According to r²SCAN+D3(BJ), a two-dimensional structure of KSnFI2 in P2_1/m, #11 (1 layer) has an electron affinity of 2.6 eV.